Computed values

Pb3MgS2Se2 (R-3m)
functional: PBEsol
bulk modulus: 60 GPa

ScOF (Pnma)
functional: PBEsol
bulk modulus: 141 GPa